DFT results

Q: What does HSE06 on r²SCAN geometries give for a Ga atom (bonded to 4 O; 3.87 Å from the defect) at an O vacancy holding one H (charge +1; as H on metal; the missing O was bonded to 1 In and 3 Ga; nearest metals Ga at 2.0 Å, Ga at 2.3 Å, Ga at 2.4 Å, In at 2.5 Å and Ga at 3.7 Å) in a-InGaZnO4 (remark: such values missed their lab check; a learned potential made the glass)?
A: The NQCC C_Q for Ga-71 is -14.9 MHz.